First-principles data

| compound | space group | functional | result |
|---|---|---|---|
| CdP6N12H4 | Cmce | HSE06 | calculated min. direct gap 5.64 eV; calculated band gap including spin-orbit coupling 5.64 eV |
| K2Al(IO3)6 | R-3 | r²SCAN | dNN(I–O) 1.80 Å; dNN(Al–O) 1.90 Å; dNN(K–O) 2.84 Å |
| C12H10BrCuN6 | P-1, triclinic | r²SCAN+rVV10 shifted to the HSE06 gap | calculated onset–gap separation (E_onset − E_gap) 0.08 eV; energy at which direct absorption first reaches 10 per micrometre 2.78 eV; α_direct at λ = 589 nm 0.00 per μm; ideal PCE at 0.5 μm absorber thickness (direct transitions only) 12.0 % |
| lanthanum aluminum silicide (La3Al2Si4) | C2/m, monoclinic | r²SCAN | unscreened Drude plasma energy 3.23 eV; lowest bare plasma energy over all polarisations 2.92 eV; lowest volume plasmon energy Ep 14.02 eV; solar absorptance at zero transmittance 44 %; visible light transmission (VLT) through a 10 nm film 23 %; hyperbolic spectral bandwidth Δ(ħω) 0.00 eV |
| C15H12N2O | P21, monoclinic | r²SCAN+rVV10 | principal component of the electric field gradient at the oxygen site -17.8 ×10²¹ V/m²; EFG asymmetry (O) 0.25; O quadrupolar coupling magnitude 11.0 MHz; highest ν_NQR(O) 3.26 MHz |
| cesium lanthanum fluoride (Cs3LaF6) | C2/m, monoclinic | r²SCAN | V/N 25.6 Å^3/atom |
| C5H5CuN3O6 | C2/c, monoclinic | r²SCAN+rVV10 | mean Bader atomic volume of copper 10.0 Å^3; mean Bader atomic volume of carbon 8.1 Å^3; mean Bader atomic volume of oxygen 16.4 Å^3; mean Bader atomic volume of nitrogen 10.1 Å^3; mean Bader atomic volume of hydrogen 4.2 Å^3 |
| cesium potassium neptunium oxide (Cs3K2NpO6) | C2/m, monoclinic | r²SCAN | formation energy relative to the convex hull 7 meV per atom; atomization energy per atom 4.27 eV per atom; crystallographic density Dx 5.34 g/cm3; heat of formation with spin-orbit effects included -2.211 eV per atom |
| barium phosphide (Ba4P3) | Pbam, orthorhombic | r²SCAN+rVV10 | per-atom electron population of the occupied Ba(5p) states 6.0; occupied Ba 5p band center relative to the valence band maximum -13.19 eV; per-atom electron population of the occupied P(3p) states 4.8; occupied P 3p band center relative to the valence band maximum -1.19 eV |
| manganese tin bromide (Mn5SnBr12) | C2/m, monoclinic | r²SCAN+U+rVV10 | electron m* (∥ b) 1.1 m_0; electron mass parallel to the a-axis 1.2 m_0 |
| magnesium silver antimonide (MgAg6Sb) | P4/mmm, tetragonal | r²SCAN | hyperbolic spectral bandwidth Δ(ħω) 0.00 eV; mean imaginary dielectric constant ε₂ due to interband transitions at wavelengths of 800 to 2500 nm 40 |
| intermetallic Y3PdAl2 | P4/mmm, tetragonal | r²SCAN | imaginary dielectric function ε2 (interband only) at 0.5 eV 32; imaginary dielectric function ε2 (interband only) at 0.75 eV 34; imaginary dielectric function ε2 (interband only) at 1 eV 40; imaginary dielectric function ε2 (interband only) at 1.25 eV 25; imaginary dielectric function ε2 (interband only) at 1.5 eV 25; imaginary dielectric function ε2 (interband only) at 2 eV 24 |
| lanthanum germanide (LaGe5) | Immm, orthorhombic | r²SCAN | real part of the dielectric function at 633 nm -10; ε″(633 nm) 32 |
| SrPt2Bi2 | P4/nmm | r²SCAN+rVV10 | strontium 4d density of states at the Fermi energy per eV per strontium atom 0.41; platinum 5d density of states at the Fermi energy per eV per platinum atom 0.36; bismuth 6s density of states at the Fermi energy per eV per bismuth atom 0.062; bismuth 6p density of states at the Fermi energy per eV per bismuth atom 0.49 |
| intermetallic Rh5CuIn4 | P4/mmm, tetragonal | r²SCAN | imaginary dielectric function ε2 (interband only) at 3 eV 11; imaginary dielectric function ε2 (interband only) at 5 eV 7.9 |
| CdSnAsP | R3m | r²SCAN+rVV10 | solar absorptance at zero transmittance 65 %; visible light transmission (VLT) through a 10 nm film 47 %; hyperbolic spectral bandwidth Δ(ħω) 0.00 eV; mean imaginary dielectric constant ε₂ due to interband transitions at wavelengths of 800 to 2500 nm 4.0 |